Calculated properties

crystal; space group; functional; result
BaSi2 (barium silicide); P4_332, no. 212; r2SCAN; wavenumber of the lowest-lying optical phonon at the Brillouin zone centre (negative if imaginary) 58.05 cm-1
Mg3Y6Cu2Ni; Cmmm; HSE06; formation energy per atom -0.21 eV/atom